Crystal; Symmetry; System; Theory; Result
Sc4GeTe3; Cmmm; -; r²SCAN; "density 5.38 g/cm³; energy above competing phases 16 meV/atom; cohesive energy 4.61 eV/atom; states at Fermi level 0.49 per eV per atom"
CdInSbTe; R3m; -; phonons at Γ and the response to a field (r²SCAN+rVV10); "static permittivity, as AMSET was given it 13.6; polar phonon's effective energy 21 meV"
Zr4Zn2O; C2/m; (20-3) surface plane; r²SCAN; work function 3.6 eV
Sc12Ni5Al; Immm; -; GGA-PBEsol; resistivity at 300 K of a square wire 8 nm wide 151.0 μΩ cm